1. Si(001)-(2×1) surface terminated with hydrogen except at the reaction site, band of the symmetric Si-Cl stretch of Cl bonded to Si (mixed with the symmetric Ge-Si stretch of Si bonded to two Cl and two Ge; one mode per cell) at the reacting site after the step SiCl2(g) → SiCl2* (at the two atoms of one dimer (bare Ge and bare Ge)), 2.4 nm² cell: rev-vdW-DF2 (remark: the product may have lower forms) mean bond length ⟨r⟩ of the stretching bonds 2.069 Å
2. (101)-oriented alpha-cristobalite SiO₂ with 4.9 Q3 Si-OH surface sites per nm², band of the O-H stretch of hydrogen-bonded OH bonded to Si (the higher in wavenumber of 2 such; one mode per cell) at the reacting site before the step O-Hf(C5H5)(NMe2)2* → O-HfH(C5H5)(NMe2)* + MeN=CH2 (earlier: HfCp(NMe2)3 binds at O-H and loses NMe2 as HNMe2), 1.6 nm² cell: r2SCAN+rVV10 mean bond length ⟨r⟩ of the stretching bonds 0.976 Å, Cartesian interatomic force constant along the bond 43.5 eV/Å², HB length (H...O) 2.04 Å
3. hydroxylated α-Al2O3(0001), with 15.3 bridging OH per nm², band of the O-H stretch of OH bonded to Hf (one mode per cell) at the reacting site after the step O-HfCl3* + H2O → O-HfCl2(OH)* + HCl (earlier: HfCl4 binds at O-H and loses Cl as HCl), 1.4 nm² cell: DFT (PBEsol) (remark: the product may have lower forms) mean bond length ⟨r⟩ of the stretching bonds 0.969 Å
4. β-Si3N4(0001) with 6.0 NH2 and 6.0 NH per nm², band of the antisymmetric N-H stretch of NH2 bonded to Hf and Si (mixed with the N-H stretch of weakly hydrogen-bonded NH bonded to two Si; one mode per cell) at the reacting site after the step N-H* + Hf(NMe2)4 → N-Hf(NMe2)3* + HNMe2, 1.5 nm² cell: DFT (PBEsol) (remark: the product may have lower forms) mean bond length ⟨r⟩ of the stretching bonds 1.027 Å
5. Ge(001)(2×1)-H, band of the symmetric Ge-H stretch of GeH2 bonded to two Ge (2 modes per cell) at the reacting site before the step H* + H* → H2(g) (with both atoms from the first of two neighbouring top atoms that aren't dimerised (GeH-H and GeH-H); each site atom also has an outer H), 2.6 nm² cell: rev-vdW-DF2 mean bond length ⟨r⟩ of the stretching bonds 1.554 Å